r2SCAN with HSE06 band edges gives a TaSn₂/Ge (111) Schottky contact (remark: this method failed its lab check) an n-type Schottky barrier of 0.66 eV and a p-type Schottky barrier of 0.00 eV.
r2SCAN with HSE06 band edges gives crystalline Os deposited on a-Al₂O₃ (remark: a learned potential made the glass; doubtful) a p-type Schottky barrier of 3.52 eV.
r2SCAN+rVV10 gives a film of Sc (0001) on VB (101) (CrB type) an ideal work of separation (W_sep) of 3.86 J/m², a work of adhesion (capped at twice the metal surface energy) of 3.00 J/m², a Young contact angle θ_Y of 0 degrees and a film–substrate separation of 1.81 Å.
r2SCAN+rVV10 with HSE06 band edges gives a CaCrO₄ (100)/HfS₂ (0001) heterostructure a valence band offset (CaCrO₄ relative to HfS₂) of -1.52 eV and a conduction band offset (CaCrO₄ relative to HfS₂) of 0.19 eV.
r2SCAN+rVV10 with HSE06 band edges predicts that R-3m RbLaO2(10-14) on P-4m2 AlInAs2(112) [zincblende (110)] has a valence band offset (RbLaO₂ relative to AlInAs₂) of -1.30 eV and a conduction band offset (RbLaO₂ relative to AlInAs₂) of 2.04 eV.
r2SCAN+rVV10 predicts that P42/nmc Nb4O5(100) on P-4m2 AlInP2(100) [zincblende (110)] (remark: this method failed a lab check: work of separation) has a separation work of 2.25 J/m².
r2SCAN+rVV10 with HSE06 band edges predicts that an AlF₃ (0001)/RbSmSe₂ (10-14) heterostructure (remark: 4f levels left out) has a valence band offset (AlF₃ relative to RbSmSe₂) of -6.37 eV and a conduction band offset (AlF₃ relative to RbSmSe₂) of 1.86 eV.
r2SCAN+rVV10 predicts that monolayer WSe2 on Ta2Se has an unrelaxed work of separation W_sep of 0.354 J/m², a vertical separation d_z at the interface of 3.352 Å, a WF of the contact of 3.758 eV and a vacuum level (VL) shift due to the added sheet of 0.159 eV.
r2SCAN+rVV10 gives I4/mcm CoSn2(100) on P-4m2 Ga2AsP(100) [zincblende (110)] a shortest interatomic distance across the interface of 2.54 Å and a dipole-induced potential shift at the interface of -0.36 eV.
r2SCAN+rVV10 with HSE06 band edges gives an Al₅C₃N (0001)/KNdTe₂ (0001) heterostructure (remark: 4f levels left out) a valence band offset (Al₅C₃N relative to KNdTe₂) of -2.37 eV and a conduction band offset (Al₅C₃N relative to KNdTe₂) of -1.65 eV.
dielectric-dependent PBE0 gives the a-Al₀.₈Er₀.₂O₁.₅/Si heterojunction (remark: a learned potential made the glass; this method failed its lab check; 4f levels left out) a calculated insulator bandgap E_g of 6.831 eV.
When the interface of GaAs with CuBr is measured, the valence band offset is 0.85 eV (in size, photoemission) and the conduction band offset is 0.74 eV (in size, photoemission). r2SCAN+rVV10 with dielectric-dependent hybrid r2SCAN band edges predicts that F-43m GaAs(110) on F-43m CuBr(110) (remark: not checked against measurements) has a valence band offset (GaAs relative to CuBr) of 0.79 eV and a conduction band offset (GaAs relative to CuBr) of -0.53 eV.
HSE06 + spin-orbit coupling gives the Ga₀.₁₂₅Al₀.₈₇₅As/Ga₀.₅Al₀.₅As heterojunction, pseudomorphic on GaAs(001) a conduction band offset (Ga0.5Al0.5As relative to Ga0.125Al0.875As) of 0.211 eV, a valence band offset (Ga0.125Al0.875As relative to Ga0.5Al0.5As) of -0.220 eV, a calculated band gap of Ga0.125Al0.875As of 1.965 eV and a calculated band gap of Ga0.5Al0.5As of 1.956 eV.
r2SCAN+rVV10 predicts that ML h-BN in contact with PtTe has an unrelaxed work of separation W_sep of 0.265 J/m², a vertical separation d_z at the interface of 3.607 Å, a WF of the contact of 4.761 eV and a vacuum level (VL) shift due to the added sheet of -0.230 eV.
r²SCAN gives a Co₂B/diamond (100) Schottky contact an interfacial energy of 4.18 J/m².
a dielectric-dependent hybrid + spin-orbit coupling gives SrTiO3/KNbO3 on KTaO3(001) (remark: this method failed a lab check: barrier for electrons) a conduction band offset (KNbO₃ relative to SrTiO₃) of -0.679 eV.
r²SCAN predicts that Mo₃Pb deposited on a-Al₂O₃ (remark: a learned potential made the glass; this method failed a lab check: effective work function on HfO₂) has an eWF of 4.086 eV.
r2SCAN+rVV10 gives P4/nmm LaOCl(001) on Im-3m Nb(110) (remark: carriers leaked into the film; an idealized interface; this method failed its lab check) a clamped-ion inverse interface capacitance of -2.8 m²/F and an excess equivalent oxide thickness Δt_eq at fixed ionic positions of -1.0 Å.
r2SCAN+rVV10 with HSE06 band edges gives R-3m Bi(0001) on Fm-3m MnSe(100) (remark: this method failed a lab check: a barrier's change between two metals on one substrate) an n-type Schottky barrier of 1.28 eV and a p-type Schottky barrier of 0.92 eV.
HSE06 + spin-orbit coupling gives Zn0.8125Mg0.1875Se/GaAs on GaAs(110) a valence band offset (Zn₀.₈₁₂₅Mg₀.₁₈₇₅Se relative to GaAs) of -1.088 eV, a calculated band gap of Zn₀.₈₁₂₅Mg₀.₁₈₇₅Se of 2.498 eV and a calculated band gap of GaAs of 1.304 eV.
r2SCAN+rVV10 predicts that P6/mmm TaB2(0001) on P4/mmm MnPt(110) has a separation work of 5.06 J/m², a shortest interatomic distance across the interface of 2.66 Å and a work function difference (TaB₂ minus MnPt) of 0.33 eV.
r2SCAN with HSE06 band edges gives a Pd₂Ga/InP (100) Schottky contact (remark: this method failed its lab check) an n-type Schottky barrier of 0.44 eV and a p-type Schottky barrier of 0.90 eV.
r2SCAN+rVV10 gives BP (110)/MgB₄ (101) a separation work of 1.90 J/m², a shortest interatomic distance across the interface of 1.90 Å and a dipole-induced potential shift at the interface of 2.03 eV.
r²SCAN gives PtSi(001) contact to Si(001) with tin substituted for silicon at the interface (0.84 × 10¹⁴ atoms per square centimeter) (remark: an idealized interface; this method failed its lab check) a relative energy when substituting for Si in the bulk-like region of Si (main interface site = 0) of 0.84 eV, an energy change on moving the dopant from the main interface site to the Si lattice site in the seventh atomic layer on the Si side of 0.85 eV, an E(Si site, 3rd atomic layer of Si) − E(main interface site) of 0.51 eV, an E_rel (substitutional, Si atomic layer 2, main interface site = 0) of 0.19 eV, a relative energy when substituting for Si in the first Si atomic layer (main interface site = 0) of 0.00 eV and an energy for Si-site substitution in the second PtSi atomic layer with respect to the main interfacial site of 0.22 eV.
r2SCAN+rVV10 gives rhombohedral MoS₂ (0001)/ZnO (0001)A a separation work of 0.61 J/m², a shortest interatomic distance across the interface of 2.60 Å and a dipole-induced potential shift at the interface of -0.20 eV.
r2SCAN+rVV10 with HSE06 band edges gives P21/c As2Se3(010) on P42/ncm AuBr(001) a valence band offset (As₂Se₃ relative to AuBr) of 0.15 eV and a conduction band offset (As₂Se₃ relative to AuBr) of -0.39 eV.
r²SCAN gives AlCr on amorphous HfO2 (remark: a learned potential made the glass) a vacuum WF of the gate electrode with the dielectric removed of 4.189 eV and an unrelaxed work of separation of 2.019 J/m².
r2SCAN+rVV10 predicts that Ag (110)/BiFeO₃ (11-20) has a shortest interatomic distance across the interface of 2.27 Å.
Measurements on the interface of GaAs with AlAs find a valence band offset of 0.46 eV (in size, photoemission). r2SCAN+rVV10 predicts that a GaAs (110)/AlAs (110) heterostructure has a valence band offset (GaAs relative to AlAs) of 0.56 eV.
r2SCAN+rVV10 with HSE06 band edges predicts that ML WSi₂N₄ in contact with Zn (10-10) (remark: this method failed a lab check: a barrier's change between two contacts, against spectra) has an n-type Schottky barrier of 1.157 eV and a p-type Schottky barrier of 1.537 eV.
r²SCAN predicts that a ScAu/6H-SiC (000-1) Schottky contact has an interfacial energy of 1.47 J/m².
r2SCAN+rVV10 with HSE06 band edges gives a film of Cu (001) on HfO₂ (−111) (baddeleyite structure) an n-type Schottky barrier of 1.94 eV.